formula  space group  case  method  remark  result  experimental value
CdBiSbTe4  -  sheet  LDA  -  calculated min. direct gap 0.801 eV  -
W2MoSi6  C222  -  PBE  -  average volume per atom 13.6 Å³ per atom  -
TiSnPb2O6  P4mm  -  PBEsol  -  electron effective mass m* 0.49 m0  -
BN  -  2D sheet  PBEsol+D3(BJ)  -  lowest Γ-point phonon frequency excluding acoustic modes (imaginary reported as negative) 799.2 1/cm  -
Sb2Te3  -  2D sheet, under an in-plane biaxial strain of +0.5%  PBE  -  mean nearest-neighbor separation 3.052 Å; vertical distance between the top and bottom atoms 7.366 Å; minimum first-shell coordination distance d_min of Sb 3.017 Å; longest Sb–X distance (X = first-shell neighbor) 3.190 Å  -
TiZrBa2Te6  P-3m1  -  PET-OMAD-S (machine-learned potential)  -  lowest Γ-point phonon frequency excluding acoustic modes (imaginary reported as negative) -33.42 1/cm  -
CSi7  Pm  -  r2SCAN  -  ΔH_f 0.17 eV/atom  -
TiZr2HfO8  C222  (001)-plane biaxial strain: +1%  r2SCAN  doubtful  directionally averaged hole effective mass (harmonic mean) 3.008 m0  -
PbHfLaKO6  F-43m  -  MACE-MPA-0 (machine-learned potential)  -  lowest Γ-point phonon frequency excluding acoustic modes (imaginary reported as negative) -246.6 1/cm  -
SnHfGe2O8  Cmm2  -  LDA  -  electron effective mass m* 0.27 m0  -
MnNi  P4/mmm  with the lattice vectors of PtMn  LAK  -  net magnetic moment μ 0.03 μB per atom  -
Pd2Si  I4/mmm  -  PBE  -  ρ_calc 8.504 g/cm³; mean nearest-neighbor separation 2.483 Å; cell length a 3.984 Å; c lattice constant 5.929 Å; average distance from the Pd site to its 10 nearest neighbors 2.713 Å  Pd2Si (P-62m): density = 9.59 g/cm³
Pb5S3Te2  R-3m  -  r2SCAN  -  calculated min. direct gap 0.761 eV  -
Ga2InYN4  Pmmm  -  PBEsol  -  longest Y–X distance (X = first-shell neighbor) 2.297 Å  -
InZr2C MAX phase  -  (0001)-plane biaxial strain: +2%  rSCAN  doubtful: the average over energy may be far from the value at the Fermi level itself, and can even change the other way  average DOS within approximately ±0.2 eV of the Fermi level 0.275 states/eV per atom  -
Sr3RuFeO7  I4mm  -  PBE+U  -  ΔH_f -2.45 eV/atom  -